First-principles data

formula & symmetry & case & functional & remark & ΔE_f [eV] \\
\hline
orthorhombic intermetallic Sr5Pd2Sn & #69 & neutral Sn antisite on the Pd site (Sn_Pd), 32-atom cell, from the pure elements & PBEsol & - & -0.18 \\
triclinic indium sulfide (In3S4) & #2 & neutral S-site vacancy (V_S) (4-fold site), 35-atom cell, In-rich & PET-MAD-S 1.6 (machine-learned potential) & - & -0.02 \\
Pt5SiBi & P4/mmm & neutral Bi-on-Pt antisite (11-fold site), 28-atom cell, from the pure elements & PET-MAD-S 1.6 (machine-learned potential) & - & 2.26 \\
TaNbSi3C5 & P3m1 & neutral Ta-on-Nb antisite, 40-atom cell, from the pure elements & r2SCAN+rVV10 & - & -0.15 \\
cubic intermetallic MgLaCuZn & #216 & neutral Zn antisite on the Mg site (Zn_Mg), 32-atom cell, from the pure elements & r2SCAN+rVV10+SOC & - & 0.29 \\
rhombohedral intermetallic Sr2AuAl & #160 & neutral Sr-site vacancy (V_Sr) (site 2 of 2), 52-atom cell, from the pure elements & r2SCAN+SOC & doubtful: it includes the strain energy of another functional's geometry & 2.04 \\
trigonal Y3PtAuAgIn3 & #143 & neutral Ag antisite on the In site (Ag_In), 27-atom cell, from the pure elements & PBEsol & - & 0.63 \\
tetragonal palladium gallium antimonide (Pd12GaSb3) & #123 & neutral Pd antisite on the Sb site (Pd_Sb) (site 2 of 2), 32-atom cell, from the pure elements & PET-OMAD-S (machine-learned potential) & - & 1.28 \\
monoclinic SiGe & #5 & neutral Si-site vacancy (V_Si) (site 1 of 3), 30-atom cell, Ge-rich & PBEsol & - & 2.92 \\
orthorhombic W3Mo2GeSi9 & #42 & neutral Ge antisite on the W site (Ge_W) (next to 3 Ge and 7 Si), 45-atom cell, from the pure elements & BEEF-vdW & doubtful: it includes the strain energy of another functional's geometry & 5.04 \\
monoclinic TiPtS2Se2 & #6 & neutral Li in an interstitial position (Li_i), 24-atom cell, from the pure elements & PET-OMat-S (machine-learned potential) & doubtful: it includes the strain energy of another functional's geometry & -1.61 \\
Au7Ag2 & P-31m & neutral Ar interstitial, 27-atom cell, Au-rich & PET-OMAD-S (machine-learned potential) & - & 8.52 \\
tetragonal Sn2Ge5Si5 & #115 & neutral Ge antisite on the Si site (Ge_Si) (next to 4 Sn), 48-atom cell, from the pure elements & PBEsol & - & -0.14 \\
hexagonal lanthanum gold silicide (LaAuSi) & #194 & neutral native La interstitial (La_i), 24-atom cell, from the pure elements & PBEsol & - & 1.89 \\
orthorhombic Hg4SSe3 & #25 & neutral Se antisite on the S site (Se_S), 32-atom cell, from the pure elements & HSE06 & doubtful: it includes the strain energy of another functional's geometry & -0.16 \\
monoclinic Bi3SbSe3Te3 & #8 & neutral Sb antisite on the Bi site (Sb_Bi) (site 1 of 3), 30-atom cell, from the pure elements & r2SCAN+D3(BJ) & - & 0.35 \\
hexagonal hafnium manganese germanide (HfMn6Ge6) & #191 & neutral Ge-site vacancy (V_Ge) (site 3 of 3), 39-atom cell, from the pure elements & r2SCAN+rVV10 & doubtful: it includes the strain energy of another functional's geometry & 2.41 \\
rhombohedral titanium tungsten tantalum carbide (Ti2WTa2C5) & #160 & neutral C-site vacancy (V_C) (next to 3 Ta and 3 W), 40-atom cell, from the pure elements & PET-OMat-S (machine-learned potential) & - & -0.61 \\
trigonal hafnium nickel selenide (Hf6NiSe2) & #157 & neutral native Ni interstitial (Ni_i), 27-atom cell, from the pure elements & PET-OMat-S (machine-learned potential) & - & 1.05 \\
tetragonal platinum palladium antimonide (Pt9Pd2Sb) & #123 & neutral Pt-site vacancy (V_Pt) (site 2 of 4), 24-atom cell, from the pure elements & r2SCAN+D3(BJ)-ATM+SOC & doubtful: it includes the strain energy of another functional's geometry & 1.07 \\
rhombohedral GaGeSe & #166 & neutral Ga-site vacancy (V_Ga), 24-atom cell, from the pure elements & rVV10 & - & 2.37 \\
Cd2Zn2S3Te & Pm & neutral Cd vacancy (next to 4 S), 32-atom cell, from the pure elements & HSE06 & doubtful: it includes the strain energy of another functional's geometry & 4.30 \\
Ti3TaGe2Si6 & C222 & neutral Ta-on-Ti antisite (next to 4 Ge and 6 Si), 48-atom cell, from the pure elements & PET-MAD-S 1.6 (machine-learned potential) & - & 0.21 \\
Hf3Co2Zn3 & P31m & neutral Zn vacancy, 24-atom cell, from the pure elements & TM & doubtful: it includes the strain energy of another functional's geometry & 2.09 \\
tetragonal intermetallic Mg9In2Al & #123 & neutral Mg antisite on the In site (Mg_In), 48-atom cell, from the pure elements & TM & doubtful: it includes the strain energy of another functional's geometry & 0.44 \\
triclinic MgZn7S7Te & #1 & neutral Zn-site vacancy (V_Zn) (site 6 of 7), 32-atom cell, from the pure elements & r2SCAN & - & 4.06 \\
cubic calcium silver nitride (Ca6Ag16N) & #229 & neutral C in an interstitial position (C_i), 46-atom cell, from the pure elements & r2SCAN+D4 & - & 0.90 \\
monoclinic GaAlBN3 & #9 & neutral Al antisite on the B site (Al_B), 36-atom cell, from the pure elements & PBEsol & - & -0.51 \\
AgAl2Te4 & P-42m & neutral N interstitial, 28-atom cell, from the pure elements & r2SCAN & - & 0.79 \\
orthorhombic SrGa2S2Se2 & #66 & neutral Ga-site vacancy (V_Ga), 42-atom cell, from the pure elements & r2SCAN+rVV10 & - & 4.72 \\
Cu4Ga3AlO8 & P2/m & neutral Ga vacancy (site 1 of 3), 32-atom cell, from the pure elements & optB88-vdW & doubtful: it includes the strain energy of another functional's geometry & 6.78 \\
hexagonal lanthanum rhodium germanide (La2Rh3Ge) & #194 & neutral Rh-site vacancy (V_Rh), 36-atom cell, from the pure elements & HSE06 & doubtful: it includes the strain energy of another functional's geometry & 2.20 \\